Calculated properties

When (111) cleavage through a layer of substitutional Y on Al sites in Al (aluminum) (space group Fm-3m) (Γ_Y = 3.63 nm⁻² (1 per 4 primitive 2D cells), cell charge q = 0, cleaved between atomic planes spaced by 2.30 Å) is calculated with RPBE on rescaled r²SCAN geometries (remark: not checked against measurements), the rigid ΔW_sep per Y atom (doped minus pure crystal) is -0.03 eV, the critical stress σc for rigid cleavage, estimated at the r²SCAN peak-stress opening is 10.6 GPa and the relative change in cohesive strength vs. the pure crystal (estimated at the r2SCAN peak-stress separation) is -1.6 %. When (0001) cleavage through a layer of substitutional Y on Co sites in Co (cobalt) (space group P63/mmc) (Γ_Y = 4.78 nm⁻² (1 per 4 primitive 2D cells), cell charge q = 0, cleaved between atomic planes spaced by 1.98 Å) is calculated with r²SCAN on rescaled PBEsol geometries (remark: not checked against measurements), the rigid ΔW_sep per Y atom (doped minus pure crystal) is -0.82 eV, the critical cleavage stress σc for rigid separation, estimated at the PBEsol peak-stress opening is 26.7 GPa and the peak traction change Δσ_max/σ_max,0 relative to the pure crystal (estimated at the PBEsol peak opening) is -23.2 %.